Calculated properties

(1 1 0)-oriented IrRu<sub>2</sub>Si<sub>3</sub> surface [No. 123], 4.2 Å slab by HSE => theoretical band gap 0.0 eV
Ta<sub>2</sub>TiSi<sub>6</sub> [No. 21] by PET-MAD-S 1.6 (machine-learned potential) => Debye temperature from elastic wave velocities 569.3 K
Hf<sub>4</sub>BN<sub>2</sub> [No. 63], S<sub>N</sub> defect, site fraction 1/12 by GGA-PBEsol (remark: doubtful: two programs disagree under PBEsol) => substitution energy 1.9 eV
lisiguangite (BiPtCuS<sub>3</sub>), Cd<sub>Cu</sub> defect, x_Cd = 12.5% by r²SCAN => theoretical width of the largest electronic gap close to E<sub>F</sub> 0.658 eV, theoretical HOMO-LUMO energy gap ΔE<sub>HL</sub> 0.000 eV
(1 0 1)-oriented rutile MoO<sub>2</sub> surface, 7.8 Å slab by HSE (remark: doubtful) => maximum spin magnetic moment on a single atom 1.473 μ_B
Al<sub>4</sub>AgNi<sub>2</sub>Co [No. 123] by HISS => DOS near E<sub>F</sub> (about ±0.4 eV) 0.195 states/eV per atom, spin polarization near E<sub>F</sub> -17.36 %, maximum spin magnetic moment on a single atom 1.548 μ_B
(1 1 0)-oriented Al<sub>2</sub>CuPt<sub>3</sub> surface [No. 123], 8.0 Å slab by MACE-MPA-0 (machine-learned potential) => specific surface energy 1.3 J/m^2
(11-20)-oriented CuGePSe surface [No. 160], 9.6 Å slab by r²SCAN => theoretical smallest valence-to-conduction band gap at the same k-point 0.367 eV
AlZn<sub>2</sub>Rh<sub>3</sub> [No. 65] by PBEsol+DMFT => theoretical band gap 0.0 eV
MoWSnS<sub>6</sub> [No. 8] by r2SCAN+D3(BJ) (remark: doubtful) => electron band mass 1.04 m0
RhHgF<sub>6</sub> [No. 148], neutral Hg<sub>i</sub> defect, 32-atom supercell, elemental reference states by r2SCAN+rVV10 => ΔE<sub>f</sub> -1.1 eV
PtRhMg<sub>6</sub> [No. 12], neutral Pt<sub>Mg</sub> defect (4-fold site), 32-atom supercell, elemental reference states by r²SCAN (remark: doubtful: it includes the strain energy of another functional's geometry) => ΔE<sub>f</sub> -0.6 eV